Calculated properties

[ωB97M-V//r2SCAN+rVV10] SiMe3Cl adsorbed on 4H-SiC(0001), with one OH on each top Si atom, molecularly adsorbed at 1.02 per nm² (remark: not checked against measurements; an idealized termination): adsorption energy, negative when adsorption is favourable = -0.44 eV
[rev-vdW-DF2] reaction Ru(acac)3(g) + 15/2 H2(g) → Ru(s) + 6 CO(g) + 9 CH4(g), acac: acetylacetonate (remark: this method missed its lab check, putting depositions too far uphill): reaction energy without zero-point or thermal corrections = -0.55 eV, reaction free energy at 200 °C with each gas at 1 bar = -5.58 eV, reaction free energy at 300 °C with each gas at 1 bar = -6.70 eV, reaction free energy at 400 °C with each gas at 1 bar = -7.78 eV
[scalar-relativistic PBE0] isolated neutral He–Rh atom pair, state: lowest found, energy reference: free atoms (remark: not checked against measurements): pair potential V(r) at r = 0.3 Å = 799.3 eV, pair potential V(r) at r = 0.35 Å = 557.4 eV, pair potential V(r) at r = 0.4 Å = 393.6 eV, pair potential V(r) at r = 0.45 Å = 281.7 eV, pair potential V(r) at r = 0.5 Å = 204.7 eV, pair potential V(r) at r = 0.6 Å = 113.0 eV
[PBEsol ΔSCF on r2SCAN geometries] beta-silicon nitride, H-Ti pair (H_{i}–Ti_{Si}), charge +1, atom: Ti with 4 N at 1.85 to 2.00 Å and 1 H at 2.27 Å, part of the defect (remark: such values missed their lab check, which had only other elements; less sure, as charge may have moved towards the hole): Ti 2p XPS chemical shift vs. Ti on the Si site (q = 0) = 0.69 eV
[r2SCAN-D4//ωB97X-D3(BJ)] gas-phase dissociative electron attachment e⁻ + Ru(PhEt)(C4H6) → Ru(C4H6)⁻ + PhEt, PhEt: ethylbenzene, ligand: butadiene (remark: not checked against measurements): thermochemical threshold E_th(0 K) = 2.71 eV
[LDA] monoclinic (P21/c) ZrO2 with Ti on 6.25% of the cation sites, clamped to the polar phase's (001) plane at +1% biaxial strain, in its own lowest orientation, one quasi-random Zr30Ti2O64 cell (remark: not checked against measurements): ε_r^S (static, mean) = 21.4, static ε^S_33 in the film frame, long axis along the normal and twofold axis in the plane = 17.1, mean electronic dielectric constant = 5.45, lowest principal low-frequency permittivity at constant strain, electronic plus ionic = 16.8, intermediate principal component of the static permittivity tensor (clamped) = 23.0, largest principal low-frequency dielectric constant, clamped (fixed strain) = 24.3
[HSE06 on r2SCAN geometries] a-InGaZnO4 obtained at a quenching rate of 3 K ps⁻¹, In atom (neighbours O at 2.06, 2.18, 2.20, 2.27 and 2.29 Å; nearest metal Zn at 2.92 Å; 2.08 Å from the defect) at an O vacancy (charge +1; the missing O was bonded to 2 In and 1 Ga; nearest metals In at 2.0 Å, Ga at 2.0 Å, In at 2.1 Å, Ga at 3.3 Å and Zn at 3.5 Å) (remark: a learned potential made the glass; it may ionize in a larger cell; this form is never the stable one in HSE06): spin-up minus spin-down s-electron count in the atomic PAW sphere = 0.032 electrons, atomic p spin population (PAW sphere) = 0.023 electrons, d-orbital spin population in the atom's PAW sphere = 0.008 electrons
[PBEsol ΔSCF on r2SCAN+rVV10 geometries] gaseous trichlorosilane (SiHCl3), Cl atom (bonded to Si; one of 3 alike), in the isolated-molecule limit: Cl 2p3/2 core ionization energy (vacuum-level reference, calibrated using one measured peak) = 206.59 eV, Cl 2p3/2 core-level shift with respect to H-bound Cl in gaseous HCl = -0.80 eV
[harmonic transition-state theory on r2SCAN+rVV10//rev-vdW-DF2] the reaction AlH2(Me-amd)* → AlH(Me-amd)* + H* on Al/Sc-terminated Al3Sc(111), Me-amd: N,N'-dimethylacetamidinate (remark: the same calculation in rev-vdW-DF2 missed its lab check on barriers; no saddle, as the path falls straight to the products): log10(k_rev/s⁻¹) at 300 °C, per site at unit coverages = 3.3, log10 of the reactive sticking coefficient at 300 °C = 0.0
[HSE06] a C dangling bond (backed by three Si) with added F near the interface of nitrided SiO2 on the polar faces of 4H-SiC, 1.0 Å into the 4H-SiC from interface 2, the C face, (000-1), of 4H-SiC against nitrided SiO2 (remark: one site in one model; shallow levels aren't counted; a lower structure may be missing): charge state of lowest formation energy for E_F from E_v to E_c of 4H-SiC = 0.00 e
[PBE0-D3(BJ)//ωB97X-D3(BJ)] gas-phase EI fragmentation pathway ReH4 + e⁻ → ReH3 + H⁺ + 2e⁻ (remark: not checked against measurements; a ground state's spin is unsure): thermochemical threshold E_th(0 K) = 16.32 eV
[HISS] a stack of amorphous Al2O3 on amorphous SiO2, interface 1 (remark: one small model of the interface; the same calculation in HSE06 missed its lab check): valence band offset, VBM of amorphous Al2O3 minus VBM of amorphous SiO2 = 0.51 eV, conduction band offset, E_C(a-SiO2) − E_C(a-Al2O3) = 1.52 eV
[rev-vdW-DF2] SiC on the Al/Ir-terminated (110) surface of IrAl: adsorbate net charge from Bader charge analysis = -0.90 e, adsorption-induced work function change at a coverage of one adsorbate per 1.02 nm² = -0.08 eV, highest harmonic vibrational frequency of the adsorbate = 842 cm⁻¹
[r2SCAN+rVV10] a 2-atom Ta cluster on bare Si(100), with buckled dimers (p(2×2)), lowest flat-lying form (remark: may include a change of the surface itself): smallest Ta-Ta separation within the cluster = 2.47 Å, shortest distance to a surface Si atom = 2.59 Å, total Bader charge of the cluster = 1.60 e, net spin magnetization of the cluster by Hirshfeld partitioning = 0.0 μB, cluster–substrate binding energy excluding the relaxation of the detached cluster (positive = bound) = 9.79 eV
[r2SCAN-D4//ωB97X-D3(BJ)] the gas-phase dissociative ionization e⁻ + CoMe(CO)4 → CoMe(CO)3⁺ + CO + 2 e⁻ (remark: not checked against measurements; the double hybrid and the other functionals disagree): thermochemical threshold E_th(0 K) = 9.34 eV
[RPBE//rev-vdW-DF2] C2 adsorbed on the Si-terminated CoSi2(111) surface pre-covered by 8.1 O nm⁻², periodic surface cell of 1.12 square nanometres (remark: the same calculation in rev-vdW-DF2 missed its lab check on clean surfaces; the surface itself rearranges; the layer rearranges into a lower form than its reference; an adsorbed state may be short-lived; the layer has a lower arrangement that the search missed; the search may have missed a lower arrangement of the layer; may include a further rebuilding of the surface): formation energy with CH4(g) and H2(g) as reference states = 4.39 eV, adsorption energy relative to that on the clean surface (positive = destabilized) = -0.23 eV
[r2SCAN] amorphous mixed oxide of indium, gallium and zinc in the atomic proportions 4:1:1, Zn atom (with a share of the trapped electrons; neighbours O at 1.94, 1.98 and 2.02 Å; nearest metal In at 2.80 Å; 2.51 Å from the defect) at interstitial H (charge -1; as a hydroxyl; nearest metals In at 2.3 Å, Zn at 2.4 Å, In at 2.5 Å, Zn at 2.5 Å and In at 2.7 Å) (remark: a learned potential made the glass; it may ionize in a larger cell; metals trap two of the electrons, and in HSE06 such forms are almost never as stable as charge +1): s-electron gain inside the atomic sphere vs. the same atom with no defect = 0.07
[ωB97X-D3(BJ)] gas-phase abstraction Rh(C2H4)2(acac) + OH → Rh(CH3C(O)CHC(CH2)O)(C2H4)2 + H2O, acac: acetylacetonate: entropy change from separated reactants to the transition state on the doublet potential energy surface at 298 K and 1 bar = -126.0 J/(mol K), zero-point energy correction to the activation enthalpy from separated reactants (doublet pathway) = -6.0 kJ/mol
[r2SCAN] amorphous oxide of In and Zn in the atomic ratio 1:3, 11 non-hydroxyl O atoms (those within 4 Å of the defect) at interstitial H (charge +1; as a hydroxyl; nearest metals Zn at 2.1 Å, Zn at 2.4 Å, In at 2.6 Å, In at 2.7 Å and Zn at 2.7 Å) (remark: not checked against measurements; a learned potential made the glass; includes a lasting rearrangement of the glass; without the cell's charged background, about 0.2 eV higher per unit of positive charge): mean initial-state O 1s core-level shift (CLS) in binding energy vs. the same atoms without the defect = 0.08 eV
[HISS] monoclinic hafnium oxide, Au replacing Hf (AuHf), spin state with total moment 1 μB for defect charge 0 and 0 μB for defect charge -1 (remark: one charge is never the lowest (negative U); such values missed their lab check): PL FWHM (0 K, electron capture, initial charge 0) = 0.57 eV
[rev-vdW-DF2] amorphous Al2O3 with 7.2 OH per nm², band of the symmetric C-H stretch of CH3 bonded to Si (3 modes per cell) at the reacting site after the step O-H* + SiMe3(NMe2) → O-SiMe3* + HNMe2, 1.1 nm² cell (remark: not checked against measurements; one small patch, and a learned potential made the glass; the product may have lower forms): infrared intensity per cell for polarization perpendicular to the surface = 6.3 km/mol
[harmonic transition-state theory on rev-vdW-DF2] reaction between adsorbed cyclopentadienyl and an adsorbed oxygen atom on rhodium (111) giving cyclo[CCHCHCHCH] and OH (both adsorbed) (remark: this method missed its lab check on barriers): log10(k_f/s⁻¹) at 200 °C, per site at unit coverages = -3.6, log10(k_f/s⁻¹) at 300 °C, per site at unit coverages = -0.6, log10(k_f/s⁻¹) at 400 °C, per site at unit coverages = 1.5, log10(k_rev/s⁻¹) at 300 °C, per site at unit coverages = 6.9
[HSE06] rhombohedral yttrium oxyfluoride (space group R-3m, no. 166), B replacing F (BF) (remark: the host's gap may be too narrow): (4+/2+) defect level above the top of the valence band = 4.20 eV, (4+/2+) defect level below the bottom of the conduction band = 2.43 eV, (0/2−) defect level above the top of the valence band = 5.17 eV, (0/2−) defect level below the bottom of the conduction band = 1.46 eV
[r2SCAN+rVV10] dried amorphous SiO2, with strained, exposed Si and 1.4 free OH per nm², reaction RuO4 → RuO4* (with its Ru=O added across a bond of the surface's Si, which opens), 1.45 nm² cell (remark: not checked against measurements; one patch of a glass that a learned potential made; the slab has a lower form): reaction energy from the separated reactants to the adsorbed products = -1.03 eV